Calculated properties

We ran DFT (r2SCAN) on monoclinic Na₅PaS₅ (C2/m, #12) (600 K) and found that its lattice thermal conductivity along the a axis within a single 100 nm grain is 1.0 W/m·K, its intragrain lattice thermal conductivity along b for a grain size of 100 nm is 1.8 W/m·K and its c-axis lattice thermal conductivity of a single 100 nm grain is 0.98 W/m·K.